Simulation summary

crystal  space group  functional  average volume per atom [Å³ per atom]
Cu2MoRu3  P4/mmm  optB88-vdW  14